Calculated properties

1. Hf5MnAs4 in C2/m: SevenNet-l3i5 (machine-learned potential) (remark: doubtful: the cell and its end members may not have kept one structure) ΔE_mix vs. C2/m Mn₃As₂ and C2/m Hf₃As₂ -80.94 meV per atom